Calculated properties

| Crystal | Case | Method | Remark | Stable charge q for E$_{V}$ ≤ E$_{F}$ ≤ E$_{C}$ of Si [e] |
|---|---|---|---|---|
| P on Si's site near the interface of HfO2/SiO2 on Si(001) | top interface SiO$_{2}$/Si(001), no. 1, 7.2 Å on the Si side | r2SCAN | one site in one model; shallow levels aren't counted | 1 |
| O vacancy with added 2 H near the interface of SiO2 on Si(001) (model 2) | in the silicon, 0.8 Å away from interface 1 | TASK | one site in one model; shallow levels aren't counted | 0.00 |
| C_Si near the Si$_{4}$O$_{5}$N$_{2}$/Si(001) interface | in the silicon, 3.5 Å away from interface 1 | r2SCAN | one site in one model; shallow levels aren't counted | 0.00 |